According to PET-OMat-S (machine-learned potential), orthorhombic NbV₂Si₆ (C222, No. 21) has a heat of formation of -0.5 eV atom⁻¹.